Computed values

* WMoO₆ in #2: r2SCAN+U computed E_g^dir 2.22 eV, computed energy gap including spin-orbit interaction 2.19 eV